Calculated properties

We ran r2SCAN on a (0001) slab of Zr5Al3C [P63/mcm] and found that its surface energy per unit area is 1.9 J/m2. When a (100) slab of orthorhombic LiInS2 is calculated with r²SCAN+rVV10, the surface energy per unit area is 0.7 J/m2. When CaGd2Te4 [C2/m] is calculated with r2SCAN, the bulk modulus K is 29 GPa. We ran r²SCAN with independent particles and G0W0's gap on warwickite-type MgScO(BO3) (gap: G0W0, wavelength: 589, thickness: 500) and found that its variation of the optical absorption onset with polarisation is 0.20 eV, its abs. coeff. (589 nm) is 0.00 per μm, its photovoltaic efficiency limit for an absorber thickness of 500 nm is 0.0 %, its ε∞ (IPA) is 2.92 and its Abbe value is 73.0. We ran r2SCAN on a (10-12) slab of Ta6CN [P-31c] and found that its work function Φ is 3.7 eV. We ran r2SCAN on Mn3Sn2 [Pnma] and found that its heat of formation is -0.1 eV/atom. When La5Pb3Se [P63/mcm] is calculated with r2SCAN, the ρ_calc is 7.83 g/cm3, the energy above the lowest-energy combination of other phases is -14 meV atom⁻¹, the atomization energy per atom is 4.58 eV/atom and the density of states at the Fermi energy is 0.47 per eV per atom. We ran r²SCAN+U with the gap of HSE06, with independent particles on NiFe2O4 [P4122] and found that its imaginary refractive index k of the film at 248 nm is 1.05 and its optical constant n of the film at a wavelength of 248 nm is 2.77. When Fe3Mo5N8 [C2/m] is calculated with r2SCAN, the ρ_calc is 8.04 g/cm3, the energy above the lowest-energy combination of other phases is 27 meV atom⁻¹, the atomization energy per atom is 5.46 eV/atom and the density of states at the Fermi energy is 0.20 per eV per atom. We ran r2SCAN on Sn8Te7Se [R3m] and found that its volume is 32 Å³/atom. When Ti4Ga5Al [P4/m] is calculated with G₀W₀@r²SCAN, the G0W0 electron lifetime at 2 eV is 4.9 fs, the inelastic mean free path of electrons at 2 eV from one-shot GW is 1.1 nm, the inelastic mean free path of electrons at 5 eV from one-shot GW is 0.63 nm, the G0W0 quasiparticle lifetime of holes 2 eV below the Fermi level is 5.2 fs and the inelastic mean free path (IMFP) of 2 eV holes from G₀W₀ is 1.9 nm. We ran HSE06 on Mg2ZnBN3 [P63/mmc] and found that its lattice contribution to the a-axis thermal conductivity at room temperature (HSE06 + BTE) is 40.26 W m-1 K-1, its κ_lat along the b axis at room temperature from the phonon Boltzmann equation in HSE06 is 40.26 W m-1 K-1, its lattice part of the thermal conductivity parallel to c at room temperature (Boltzmann transport theory, HSE06 hybrid DFT) is 17.68 W m-1 K-1, its phonon mean free path at 50% cumulative lattice thermal conductivity at room temperature (BTE, HSE06) is 47.0 nm, its average isotopically pure lattice thermal conductivity at room temperature (BTE, HSE06) is 35.61 W m-1 K-1 and its τ_4ph⁻¹/τ_tot⁻¹ for heat-carrying phonons at room temperature (HSE06, Boltzmann equation) is 8.0 %.